Computed values

Within TASK, O-vacancy defect near the interface of an amorphous HfO2 film on amorphous SiO2 (within a-SiO2, 3.1 Å beyond interface 1, first shell of 2 Si) (remark: one site in one model; a metastable level in HSE06; the same calculation in HSE06 missed its lab check) is found to have a thermodynamic charge-state transition energy (+2/+1) measured from the valence band top of amorphous HfO2 of 2.42 eV and a thermodynamic charge-state transition energy (+1/0) measured from the valence band top of amorphous HfO2 of 2.38 eV. O-vacancy defect near the interface of an amorphous HfO2 film on amorphous Al2O3 (0.3 Å from interface 2 in a-Al2O3, coordinated by 1 Al and 2 Hf) was studied in TASK (remark: one site in one model; the glass itself may hold the carrier; the defect moves or rebonds away from this site; not converged with the cell's size; a lower structure may be missing; the same calculation in HSE06 missed its lab check), where its thermodynamic charge-state transition energy (+2/0) measured from the valence band top of amorphous HfO2 equals 4.47 eV.